Computed values

M-fergusonite DyTaO4 / r2SCAN / volumetric mass density 9.23 g/cm^3 / energy relative to competing phases -67 meV atom⁻¹
Sc2SnO (P6_3/mmc, no. 194) / r2SCAN+rVV10 / volumetric mass density 5.65 g/cm^3 / energy relative to competing phases 194 meV atom⁻¹ / atomisation energy per atom 5.57 eV atom⁻¹ / electronic density of states at the Fermi level N(EF) 0.43 per eV per atom
ZrGe2O6 (P-31m, no. 162) / LDA / volumetric mass density 6.01 g/cm^3 / energy relative to competing phases 47 meV atom⁻¹
Sr3Zn2Sb4 (C2/m, no. 12) / r2SCAN+rVV10 / volumetric mass density 5.49 g/cm^3 / energy relative to competing phases 10 meV atom⁻¹ / atomisation energy per atom 3.13 eV atom⁻¹ / electronic density of states at the Fermi level N(EF) 0.10 per eV per atom
InWO4 (P2/c, no. 13) / r2SCAN / volumetric mass density 7.36 g/cm^3 / energy relative to competing phases 38 meV atom⁻¹ / atomisation energy per atom 5.67 eV atom⁻¹
CaYCu4Si4 (P4/mmm, no. 123) / PBEsol / volumetric mass density 5.32 g/cm^3 / energy relative to competing phases -2 meV atom⁻¹ / electronic density of states at the Fermi level N(EF) 0.25 per eV per atom
Fe7Co (P-6m2, no. 187) / r2SCAN / volumetric mass density 7.78 g/cm^3 / atomisation energy per atom 4.53 eV atom⁻¹
LiPa3O8 (Pm-3m, no. 221) / r2SCAN / volumetric mass density 9.13 g/cm^3 / energy relative to competing phases -30 meV atom⁻¹ / atomisation energy per atom 7.32 eV atom⁻¹
Fe7Al3 (R-3m, no. 166) / r2SCAN / volumetric mass density 6.41 g/cm^3 / energy relative to competing phases 72 meV atom⁻¹ / atomisation energy per atom 4.48 eV atom⁻¹ / electronic density of states at the Fermi level N(EF) 0.99 per eV per atom
Gd3YMo6O24 (P1, no. 1) / r2SCAN / volumetric mass density 5.44 g/cm^3 / energy relative to competing phases 0 meV atom⁻¹ / atomisation energy per atom 6.18 eV atom⁻¹
LiMgTa2N4 (I-4m2) / r2SCAN / volumetric mass density 9.34 g/cm^3 / energy relative to competing phases 44 meV atom⁻¹ / atomisation energy per atom 6.07 eV atom⁻¹ / electronic density of states at the Fermi level N(EF) 0.26 per eV per atom
TmRu3B2 (P6/mmm, no. 191) / r2SCAN / volumetric mass density 10.61 g/cm^3 / energy relative to competing phases 28 meV atom⁻¹ / electronic density of states at the Fermi level N(EF) 0.59 per eV per atom
Zn15AuO12S4 (Cm, no. 8) / r2SCAN / volumetric mass density 5.68 g/cm^3 / energy relative to competing phases 144 meV atom⁻¹ / atomisation energy per atom 3.49 eV atom⁻¹
Sr2PdBe (R3m, no. 160) / r2SCAN+rVV10 / volumetric mass density 4.03 g/cm^3 / energy relative to competing phases 97 meV atom⁻¹ / atomisation energy per atom 3.32 eV atom⁻¹ / electronic density of states at the Fermi level N(EF) 0.63 per eV per atom
MnRh4Ge2 (R-3m, no. 166) / r2SCAN / volumetric mass density 10.00 g/cm^3 / energy relative to competing phases 6 meV atom⁻¹ / atomisation energy per atom 5.21 eV atom⁻¹ / electronic density of states at the Fermi level N(EF) 0.32 per eV per atom
Li12PtPa3Se16 (C2, no. 5) / r2SCAN / volumetric mass density 5.35 g/cm^3 / energy relative to competing phases 46 meV atom⁻¹ / atomisation energy per atom 3.97 eV atom⁻¹